Formula & Symmetry & System & Method & Remark & Result \\
\hline
PdPtW & Imm2, orthorhombic & biaxial ε$_∥$ = -3.6%, (001) plane & PBE & - & density of states N(E) averaged over approximately E$_F$ ± 0.2 eV 0.528 states/eV per atom; mean magnitude of the group velocity on the Fermi surface 5.271 10⁵ m/s \\
FeLiNO$_4$ & Pnma, orthorhombic & - & LDA & not the ground state & net spin moment 0.57 μB/atom \\